According to DFT-PBEsol, Ga2Ti2Fe (P4/mbm, #127) has a density of states within about 0.2 eV of the Fermi level of 0.620 states/eV per atom, a spin polarisation near the Fermi level of -0.22 % and a largest spin moment on one atom of 1.592 μB. At the r2SCAN+rVV10 level, CrB (chromium monoboride) (Cmcm, #63) shows a density of states within about 0.2 eV of the Fermi level of 0.599 states/eV per atom and a mean Fermi velocity of 3.635 10⁵ m/s. According to MS0, PtCo2GeSi2 (P4/mmm, #123) (at the lattice parameters of Co2NiGeSi2) has a density of states within about 0.2 eV of the Fermi level of 0.690 states/eV per atom. According to WC, TiZnGa2 (P4/mmm) has a density of states within about 0.2 eV of the Fermi level of 0.280 states/eV per atom and a mean Fermi velocity of 6.781 10⁵ m/s. At the DFT-PBEsol level, Ga3Cd (Cmmm, #65) (+2% axial strain along [010] at fixed cross-section) (remark: doubtful: it relaxed to a cell whose proportions differ from the given one's by over 8%) shows a density of states within about 0.2 eV of the Fermi level of 0.352 states/eV per atom, a mean Fermi velocity of 11.94 10⁵ m/s, an energy relative to the unstrained cell of 1.645 meV/atom and a uniaxial stress, positive in tension of 1.850 GPa. At the DFT-HSE06 level, TaZr3Si2 (P-3m1, #164) shows a density of states within about 0.2 eV of the Fermi level of 0.353 states/eV per atom. At the optPBE-vdW level, PtCu4Ag2 (Imm2, #44) (under uniaxial strain of +3.6% in the [100] direction) shows a density of states within about 0.2 eV of the Fermi level of 0.311 states/eV per atom. According to DFT-PBEsol, CoPt3V4 (P4/mmm, #123) (at the lattice parameters of V4Ru3Co) has a density of states within about 0.2 eV of the Fermi level of 1.664 states/eV per atom, a spin polarisation near the Fermi level of 4.98 % and a largest spin moment on one atom of 0.294 μB. According to rev-vdW-DF2, VSeS (R-3m, #166) (at the lattice parameters of TaSeS) has a density of states within about 0.2 eV of the Fermi level of 0.537 states/eV per atom, a spin polarisation near the Fermi level of 34.34 % and a largest spin moment on one atom of 1.082 μB. At the mBEEF level, Ga3In2N4Sb (R3m, #160) shows a density of states within about 0.2 eV of the Fermi level of 0.110 states/eV per atom. At the DFT-r2SCAN level, Nb3WFe2 (P4/mmm) shows a density of states within about 0.2 eV of the Fermi level of 0.726 states/eV per atom, a spin polarisation near the Fermi level of 19.99 % and a largest spin moment on one atom of 1.932 μB. At the r2SCAN+rVV10 level, SnMo2Ge (R3m, #160) shows a density of states within about 0.2 eV of the Fermi level of 0.745 states/eV per atom and a mean Fermi velocity of 3.921 10⁵ m/s. At the rVV10 level, Al5PdY (P4/mmm, #123) (+1% axial strain along [100] at fixed cross-section) shows a density of states within about 0.2 eV of the Fermi level of 0.320 states/eV per atom, an energy relative to the unstrained cell of 0.946 meV/atom and a uniaxial stress, positive in tension of 1.661 GPa. According to WC, CaPdAgPb2 (I-4m2) has a density of states within about 0.2 eV of the Fermi level of 0.488 states/eV per atom. At the DFT-r2SCAN level, AlTiO3 (R-3, #148) ((0001)-plane biaxial strain: +0.5%) shows a density of states within about 0.2 eV of the Fermi level of 0.393 states/eV per atom, a spin polarisation near the Fermi level of 100 %, a largest spin moment on one atom of 0.858 μB, an energy relative to the unstrained cell of 0.600 meV/atom and a mean in-plane stress, positive in tension of 2.243 GPa. According to DFT-r2SCAN, InPd3Ag3Sb (Imm2, #44) ((010)-plane biaxial strain: -1.2%) has a density of states within about 0.2 eV of the Fermi level of 0.356 states/eV per atom, an energy relative to the unstrained cell of 3.032 meV/atom and a mean in-plane stress, positive in tension of -2.295 GPa. At the DFT-PBEsol level, Pd2TiZr (P4/mmm, #123) ((001)-plane biaxial strain: -0.5%) shows a density of states within about 0.2 eV of the Fermi level of 0.961 states/eV per atom, a mean Fermi velocity of 3.656 10⁵ m/s, an energy relative to the unstrained cell of 0.373 meV/atom and a mean in-plane stress, positive in tension of -0.617 GPa. According to WC, SnAg2Cu3 (Amm2, #38) (under uniaxial strain of +1.2% in the [100] direction) has a density of states within about 0.2 eV of the Fermi level of 0.296 states/eV per atom. At the DFT-r2SCAN level, TiHfGe (P-62m, #189) shows a density of states within about 0.2 eV of the Fermi level of 0.475 states/eV per atom. At the rMGGAC level, Ga3Ag2Ca (P6/mmm, #191) shows a density of states within about 0.2 eV of the Fermi level of 0.261 states/eV per atom. At the WC level, MoP (molybdenum phosphide) (P63/mmc, #194) shows a density of states within about 0.2 eV of the Fermi level of 0.425 states/eV per atom and a mean Fermi velocity of 5.911 10⁵ m/s. According to DFT-HSE06, Cu5Sc (F-43m, #216) has a density of states within about 0.2 eV of the Fermi level of 0.460 states/eV per atom. At the DFT (LDA) level, SnPbLi2 (F-43m, #216) shows a density of states within about 0.2 eV of the Fermi level of 0.358 states/eV per atom and a mean Fermi velocity of 6.228 10⁵ m/s. At the DFT-HSE06 level, Cd3Y4Fe2 (P2/m) (on the lattice of Mg3Y4Fe2) shows a density of states within about 0.2 eV of the Fermi level of 0.623 states/eV per atom, a spin polarisation near the Fermi level of -13.56 % and a largest spin moment on one atom of 3.050 μB.